| compound | symmetry | functional | remark | enthalpy of mixing ΔH_mix from the C2/m end members La₃NOS₂ and La₃NOSe₂ [meV/atom] |
|---|---|---|---|---|
| monoclinic La₆N₂O₂Se₃S | Cm | HSE06 | doubtful: it includes the strain energy of another functional's geometry | 7.364 |